DFT results

hydroxylated hexagonal La$_{2}$O$_{3}$(0001) (10.0 OH/nm²), reaction Hf(NMe2)4 → Hf(NMe2)3* + NMe2* (Hf(NMe2)4 = tetrakis(dimethylamido)hafnium), 1.20 nm² cell, gas at 10 Pa
functional: transition-state theory on ωB97M-V//r2SCAN+rVV10
remark: r2SCAN+rVV10 missed its lab check on sticking probabilities; a lower path may exist; includes a rearrangement of the surface; the product can fall back, so it assumes a further step that takes 1 s; the slab has a lower form; the surface has many forms, and lower ones may exist; with estimated vibrations
log10 of the net rate per site in s⁻¹, ignoring competing reactions (150 °C): -7.6
log10 of the net rate per site in s⁻¹, ignoring competing reactions (250 °C): -7.1
log10 of the net rate per site in s⁻¹, ignoring competing reactions (350 °C): -9.3
log10 of the net rate per site in s⁻¹, ignoring competing reactions (450 °C): -11.0

a-HfO$_{2}$ (6.7 OH/nm²), reaction [C4H9S]* + Y(MeCp)3 → MeCp* + [C4H9S]Y(MeCp)2 (Y(MeCp)3 = tris(methylcyclopentadienyl)yttrium) at a full inhibitor layer of butanethiol (bound by BuSH + OH* → C4H9S* + H2O; 3.3 per nm²), less one molecule per cell,, 1.19 nm² cell
functional: rev-vdW-DF2//r2SCAN+rVV10
remark: not checked against measurements; from a constrained structure, not a true saddle; one patch of a glass that a learned potential made; the constraint may raise the top; the products lie above the transition state
transition-state energy (relative to the separated reactants): 1.12 eV

clean TiN (100) facet, reaction Mo(cht)(CO)3 → C10H7MoO3* + H* (by C-H scission, on the surface's metal atoms; Mo(cht)(CO)3 = tricarbonyl(cycloheptatriene)molybdenum) at a full inhibitor layer of acetylacetone (enol) (bound by Hacac → C5H7O2* + ½ H2; 3.4 per nm²), less one molecule per cell,, 1.78 nm² cell, gas at 10 Pa
functional: transition-state theory on rev-vdW-DF2//r2SCAN+rVV10
remark: not checked against measurements; an unconfirmed saddle; with estimated vibrations
log10 of the rate constant of the reaction from the adsorbed state in s⁻¹ (250 °C): -7.1

α-cristobalite SiO$_{2}$(101) slab with 4.9 Si-H terminations per nm² of surface, reaction Si-H* + HfCp(NMe2)3 → Si-NMe2* + HfH(C5H5)(NMe2)2 (HfCp(NMe2)3 = (cyclopentadienyl)tris(dimethylamido)hafnium), 1.63 nm² cell, gas at 10 Pa
functional: transition-state theory on r2SCAN+rVV10
remark: this method missed its lab check on sticking probabilities
Arrhenius activation energy of the reaction from the adsorbed state (250 °C): 0.70 eV
log10 of the prefactor of the reaction from the adsorbed state in s⁻¹ (250 °C): 10.6
log10 of the rate constant of the reaction from the adsorbed state in s⁻¹ (250 °C): 3.8
log10 of the reverse rate constant in s⁻¹ (250 °C): 11.1
log10 of the reaction probability per collision (250 °C): -10.0

Si-OH/Ge-H-terminated Si$_{0.5}$Ge$_{0.5}$(100), every dimer having OH on its Si and H on its Ge, on alternate sides of the row, reaction O-H* + Ru(EtCp)2 → O-Ru(EtCp)* + EtCpH (Ru(EtCp)2 = bis(ethylcyclopentadienyl)ruthenium) at a full inhibitor layer of (dimethylamino)trimethylsilane (bound by SiMe3(NMe2) + H* → SiC3H9* + C2H7N; 3.3 per nm²), less one molecule per cell,, 1.22 nm² cell
functional: rev-vdW-DF2//r2SCAN+rVV10
remark: not checked against measurements; one random arrangement of the alloy
transition-state energy (relative to the separated reactants): 1.41 eV
activation barrier (from the adsorbed state): 2.26 eV
shift of the transition-state energy by the inhibitor (inhibited less uninhibited surface, each at its best site): 0.37 eV
reaction energy (from the separated reactants to the adsorbed products): 1.27 eV
reaction energy (from the separated reactants to the separated products): 1.89 eV

bare W(110), reaction C5H14NSi* + H2 → SiMe3(NMe2) + H* at a full inhibitor layer of (dimethylamino)trimethylsilane (bound by SiMe3(NMe2) → SiC5H14N* + ½ H2; 2.0 per nm²), 1.48 nm² cell
functional: RPBE//r2SCAN+rVV10
remark: r2SCAN+rVV10 missed its lab check on layers' densities and losses; the saddle may be that of another motion
activation barrier (from the adsorbed state): 0.50 eV
transition-state energy (relative to the separated reactants): 0.54 eV
largest barrier from a minimum on the path itself: 1.26 eV

Ru(0001) (clean surface), reaction [C3H5O]* + HfCl4 → Cl* + [C3H5O]HfCl3* at a full inhibitor layer of acetone (bound by acetone → C3H5O* + ½ H2; 4.4 per nm²), 1.57 nm² cell
functional: r2SCAN+rVV10
remark: not checked against measurements; from a constrained structure, not a true saddle; the top may be a constrained point on the way into the layer
transition-state energy (relative to the separated reactants): -0.15 eV

bare Co(0001) versus amorphous SiO2 with 4.1 OH per nm², initial uptake of Co(CO)3(NO) with no inhibitor, precursor at 10 Pa
functional: transition-state theory on optB88-vdW//r2SCAN+rVV10 (no better than guessing on published processes)
remark: r2SCAN+rVV10 missed its lab check on sticking probabilities; first steps on ideal surfaces, not a film's selectivity; one patch of a glass that a learned potential made; the slab has a lower form; this approach missed its lab check on selectivity; uptake on Co(0001) may be too high
log10 of the uptake rate on Co(0001) over that on SiO2 (150 °C): 10.9
log10 of the uptake rate on Co(0001) over that on SiO2 (250 °C): 9.5
log10 of the uptake rate on Co(0001) over that on SiO2 (350 °C): 8.5

H-covered Co(0001) (1 ML, fcc sites), MoCl5 adsorbed, 0.84 nm² cell
functional: rev-vdW-DF2//r2SCAN+rVV10
remark: not checked against measurements; a structure isn't fully relaxed; the adsorbed molecule has a nearly broken bond
molecular adsorption energy (negative if bound): -0.37 eV

wurtzite-type CoO(0001) surface with a bridging OH coverage of 5.7 nm⁻² (model of the native oxide of Co), reaction Ru(tmm)(CO)3 → C7H5O3Ru* + H* (by C-H scission, and then H2O leaves to the gas; Ru(tmm)(CO)3 = tricarbonyl(trimethylenemethane)ruthenium) at a full inhibitor layer of aniline (bound by aniline + OH* → C6H6N* + H2O; 3.6 per nm²), 1.40 nm² cell, gas at 10 Pa
functional: transition-state theory on HSE06-D3(BJ)//r2SCAN+rVV10
remark: not checked against measurements; an upper limit; from a constrained structure, not a true saddle; with estimated vibrations
Arrhenius activation energy of the reaction from the adsorbed state (250 °C): 2.01 eV
log10 of the rate constant of the reaction from the adsorbed state in s⁻¹ (250 °C): -6.5
log10 of the reaction probability per collision (250 °C): -18.5

Mo(110) (clean surface), reaction InCp → C5H4In* + H* (by C-H scission; InCp = (cyclopentadienyl)indium) at a full inhibitor layer of butanethiol (bound by BuSH → C4H9S* + ½ H2; 5.9 per nm²), 1.54 nm² cell
functional: rev-vdW-DF2//r2SCAN+rVV10
remark: not checked against measurements; the inhibitors move aside, over an unknown barrier
reaction energy (from the separated reactants to the adsorbed products): 1.32 eV

Ir(111) (clean surface), reaction MoCl5 → MoCl4* + Cl* at a full inhibitor layer of (dimethylamino)trimethylsilane (bound by SiMe3(NMe2) → SiC5H14N* + ½ H2; 1.9 per nm²), less one molecule per cell,, 1.59 nm² cell
functional: r2SCAN+rVV10
reacting Mo-Cl distance at the transition state: 3.02 Å
reacting Mo-Ir distance at the transition state: 2.41 Å
reacting Cl-Ir distance at the transition state: 2.52 Å

AlN(0001), with NH2 on three in four of the top Al atoms and NH3 on the rest, carrying the product of Mo(cht)(CO)3 → Mo(cht)(CO)2* + CO, reaction Mo(cht)(CO)2* + H2 → Mo(cht)(CO)2(H2) (which leaves the surface), 1.00 nm² cell
functional: ωB97M-V//r2SCAN+rVV10
remark: not checked against measurements; a higher saddle may lie on the way; an unconfirmed saddle; the polar slab has an unscreened field
activation barrier (from the adsorbed state): 0.69 eV
transition-state energy (relative to the separated reactants): 0.59 eV

Cu(100) surface with a c(2×2) half layer of Cl in fourfold hollows, reaction MoO2Cl2 → MoO2Cl2 (which only trades Cl with the surface, and is left with no bond to it), 1.01 nm² cell
functional: RPBE//r2SCAN+rVV10
remark: r2SCAN+rVV10 missed its lab check on barriers; a higher saddle may lie on the way; the saddle may be that of another motion
activation barrier (from the adsorbed state): 1.20 eV
transition-state energy (relative to the separated reactants): 1.50 eV

amorphous Si3N4 with 4.3 NH2 and 4.3 NH per nm², carrying the product of N-H* + Ru(dmpd)2 → N-Ru(dmpd)* + Hdmpd, reaction Ru(dmpd)* + H2 → RuH* + Hdmpd, 1.16 nm² cell, gas at 10 Pa
functional: transition-state theory on optB88-vdW//r2SCAN+rVV10
remark: not checked against measurements; a spin crossing wasn't calculated; its edge-sharing tetrahedra may be unusually reactive; one patch of a glass that a learned potential made; the precursor's own reaction is doubtful; the product can fall back, so it assumes a further step that takes 1 s; the saddle covers only part of the step; the slab has a lower form
log10 of the net rate per site in s⁻¹, ignoring competing reactions (150 °C): -15.2
log10 of the net rate per site in s⁻¹, ignoring competing reactions (250 °C): -14.2
log10 of the net rate per site in s⁻¹, ignoring competing reactions (350 °C): -12.8
log10 of the net rate per site in s⁻¹, ignoring competing reactions (450 °C): -9.8

bare cubic TaN(100), distorted versus amorphous SiO2 with 4.1 OH per nm², initial uptake of dichlorobis(cyclopentadienyl)hafnium with no inhibitor, precursor at 10 Pa
functional: transition-state theory on optB88-vdW//r2SCAN+rVV10 (no better than guessing on published processes)
remark: r2SCAN+rVV10 missed its lab check on sticking probabilities; first steps on ideal surfaces, not a film's selectivity; one patch of a glass that a learned potential made; the limits are for a further step that takes 1 s or no time; the reference surface relaxed to a lower form; the slab has a lower form; this approach missed its lab check on selectivity; uptake on SiO2 may be too low; uptake on TaN(100) may be too high
lower limit of log10 of the uptake rate on TaN(100) over that on SiO2 (150 °C): 0.0
upper limit of log10 of the uptake rate on TaN(100) over that on SiO2 (150 °C): 1.1

amorphous MoO$_{3}$ with an OH density of 4.1 nm⁻², as a model of native Mo oxide, reaction Hf(NMe2)4 → Hf(NMe2)3* + NMe2* (Hf(NMe2)4 = tetrakis(dimethylamido)hafnium) at a full inhibitor layer of 3-hexyne (bound by hexyne + H* → C6H11*; 2.7 per nm²), less one molecule per cell,, 1.46 nm² cell, gas at 10 Pa
functional: transition-state theory on optB88-vdW//r2SCAN+rVV10
remark: not checked against measurements; a surface atom is drawn up, over an unknown barrier; from a constrained structure, not a true saddle; one patch of a glass that a learned potential made; with estimated vibrations
log10 of the rate constant of the reaction from the adsorbed state in s⁻¹ (250 °C): 8.1

Si(100)-(2×1) surface with one OH and one H per dimer and all OH groups aligned on one side of the row, reaction O-H* + HfCl4 → O-HfCl3* + HCl at a full inhibitor layer of (dimethylamino)trimethylsilane (bound by SiMe3(NMe2) + H* → SiC3H9* + C2H7N; 3.4 per nm²), less one molecule per cell,, 1.18 nm² cell
functional: rev-vdW-DF2//r2SCAN+rVV10
remark: not checked against measurements
reaction energy (from the separated reactants to the separated products): -0.39 eV

disordered RuO2 layer on Ru(0001), with 3.8 OH per nm² (a model of ruthenium's native oxide), reaction C3H9OSi* + H2O → C3H10OSi + OH* at a full inhibitor layer of (dimethylamino)trimethylsilane (bound by SiMe3(NMe2) + H* → SiC3H9* + C2H7N; 2.5 per nm²), 1.57 nm² cell
functional: optB88-vdW//r2SCAN+rVV10
remark: r2SCAN+rVV10 missed its lab check on layers' densities and losses; its electronic state is in doubt; one patch of a glass that a learned potential made
reaction energy (from the separated reactants to the separated products): 0.78 eV

bare W-terminated WC(0001), bis(cyclopentadienyl)ruthenium adsorbed, 0.88 nm² cell
functional: RPBE//r2SCAN+rVV10
remark: not checked against measurements; a lower, reacted state exists; the adsorbed molecule has a nearly broken bond
molecular adsorption energy (negative if bound): 0.33 eV

amorphous Al2O3 with 7.2 OH per nm², carrying the product of O-H* + MoCp2H2 → O-MoH2(C5H5)* + CpH, reaction MoH2(C5H5)* + H2 → MoH3* + CpH, 1.11 nm² cell, gas at 10 Pa
functional: transition-state theory on r2SCAN+rVV10
remark: not checked against measurements; one patch of a glass that a learned potential made; the slab has a lower form
Arrhenius activation energy of desorption of the gaseous product (250 °C): 2.41 eV
log10 of the prefactor of desorption of the gaseous product in s⁻¹ (250 °C): 18.7
log10 of the rate constant of desorption of the gaseous product in s⁻¹ (250 °C): -4.5

bare Ge(100), with buckled dimers (p(2×2)), reaction Si3H8 → Si2H5* + SiH3*, 1.28 nm² cell
functional: optB88-vdW//r2SCAN+rVV10
remark: not checked against measurements
reaction energy (from the separated reactants to the adsorbed products): -1.88 eV

amorphous WO3 with 4.1 OH per nm² (a model of tungsten's native oxide), reaction O-H* + MoCl5 → O-MoCl4* + HCl at a full inhibitor layer of ethanol (bound by EtOH + OH* → C2H5O* + H2O; 3.4 per nm²), 1.46 nm² cell
functional: optB88-vdW//r2SCAN+rVV10
remark: not checked against measurements; a surface atom is drawn up, over an unknown barrier; one patch of a glass that a learned potential made
reaction energy (from the separated reactants to the separated products): -0.21 eV

clean Cu(111) vs. amorphous SiO$_{2}$ with 4.1 OH/nm², initial uptake of (tert-butylimido)tris(dimethylamido)tantalum with no inhibitor, precursor at 10 Pa
functional: transition-state theory on r2SCAN+rVV10 (no better than guessing on published processes)
remark: this method missed its lab check on sticking probabilities; first steps on ideal surfaces, not a film's selectivity; one patch of a glass that a learned potential made; the slab has a lower form; this approach missed its lab check on selectivity; uptake on Cu(111) may be too high
log10 of the uptake rate on Cu(111) over that on SiO2 (150 °C): 0.0
log10 of the uptake rate on Cu(111) over that on SiO2 (250 °C): 0.0
log10 of the uptake rate on Cu(111) over that on SiO2 (350 °C): -0.2